According to DFT-r2SCAN, Li10Be3O8 [P2/c] has an energy of formation of -2.25 eV/atom.